Calculated properties

harmonic transition-state theory on r2SCAN+rVV10//rev-vdW-DF2 run on TiF* -> Ti* + F* on Ti₅Si₃(0001) terminated by both Si and Ti (remark: the same calculation in rev-vdW-DF2 missed its lab check on barriers; run without spin, with rev-vdW-DF2's change with spin added; the program warned about an electronic state) finished: log10 of the backward rate constant in s⁻¹ (300 °C, per site at unit coverages) = 3.4
DFT (r2SCAN) run on cubic Al₂Ca in Fd-3m (remark: not checked against measurements) finished: Schottky defect formation energy per formula unit (defects far apart) = 4.15 eV, antisite pair formation energy (defects far apart) = 3.35 eV, Al Frenkel pair formation energy (defects far apart) = 4.36 eV, Ca Frenkel pair formation energy (defects far apart) = 6.64 eV
RPBE//rev-vdW-DF2 run on ligand dissociation over Al-terminated Al₃Ti(110) (*Ti(CH₃CH(CH₃)O) → *Ti + *CH₃CH(CH₃)O) (remark: this method puts whole depositions too far uphill) finished: reaction energy (each species adsorbed separately) = 0.97 eV
optB88-vdW//rev-vdW-DF2 run on F loss from SiF₃CH₃* to give SiF₂CH₃* and F* on the Si-terminated (112) facet of tetragonal-phase MoSi₂ already covered by 14.5 F adatoms per nm², supercell area of 1.24 nm² (remark: the same calculation in rev-vdW-DF2 missed its lab check on clean surfaces' barriers; the layer has a lower arrangement that the search missed; the surface itself rearranges; counts from the reactant's rearranged layer; the top may be too high, as its layer is in a higher form than the reactant's; may include a further rebuilding of the surface) finished: energy of the transition state relative to the gas-phase reactant = 1.89 eV, energy of the transition state less that on the clean surface, both relative to the gas = 1.23 eV
RPA@PBEsol//r2SCAN+rVV10 run on initially clean, siloxane-terminated α-quartz SiO₂(0001) with 1.4 O/nm² replaced by Cl (2 Cl per O), reaction O(surface) + 2 HCl(g) → 2 Cl(surface) + H2O(g), 1.44 nm² supercell (remark: not checked against measurements; a rebuilt layer, which a real surface needn't reach) finished: mean reaction energy (from zero up to this coverage) = 0.41 eV
r2SCAN + Boltzmann transport with a constant mean free path run on SrAu5 in P6/mmm, r2SCAN structure (remark: this method missed its lab check) finished: apparent carrier density from the size of the mean Hall coefficient at 295 K = 2.02 ×10²² cm⁻³, Hall mobility at 295 K per nm of mean free path = 2.39 cm²/(V s)
r2SCAN with HSE06 band edges run on ZrO2 in Pca21, Ce on Zr's site (remark: less sure for a partly filled d or f shell; the host's gap may be too narrow; not checked against measurements) finished: transition level above valence band (0/-1) = 3.69 eV, transition level below conduction band (0/-1) = 1.81 eV
collision-limit rate theory on ωB97M-V//ωB97X-D3(BJ) run on gas-phase protolysis ZnCl2 + HN(CH3)2 → Zn(N(CH3)2)Cl + HCl (remark: this method missed its lab check on rates; no saddle was found, and the real rate may be far lower) finished: log10 of an upper bound on the reaction probability per collision (100 °C, high-pressure limit) = -16.0, log10 of an upper bound on the reaction probability per collision (200 °C, high-pressure limit) = -12.7, log10 of an upper bound on the reaction probability per collision (300 °C, high-pressure limit) = -10.5, log10 of an upper bound on the reaction probability per collision (400 °C, high-pressure limit) = -9.0
transition-state theory on CCSD(T)//PBE0-D3(BJ) with Lindemann falloff run on gas-phase reaction SiI3OCH(CH2N(CH3)2)(CH3) → CH3N(CH3)CH2CHCH2 + SiI3OH (remark: the same calculation in ωB97M-V missed its lab check on main-group rates) finished: log10 of the rate constant in s⁻¹ (300 °C, in 100 Pa of N2) = -7.0
RPBE//rev-vdW-DF2 run on dissociation of adsorbed HCOOH into adsorbed CHOH and O on Mo(110) with 1.7 preadsorbed ethylbenzene molecules per nm², 1.75 nm² cell, PhEt: ethylbenzene (remark: the search may have missed a lower arrangement of the layer) finished: activation barrier from the adsorbed reactant = 0.45 eV, reverse activation barrier from the separately adsorbed products = 1.64 eV
ωB97X-D3(BJ) run on gaseous CoI3⁻, quartet, anion of: cobalt triiodide finished: zero-point energy = 0.051 eV
optB88-vdW//rev-vdW-DF2 run on CH3CH2CH2CH3 adsorbed on Si-terminated TiSi(210) (axes b < c < a) (remark: the same calculation in rev-vdW-DF2 missed its lab check) finished: adsorption energy (negative if bound) = -0.56 eV, formation energy (against CH4(g) and H2(g)) = 1.39 eV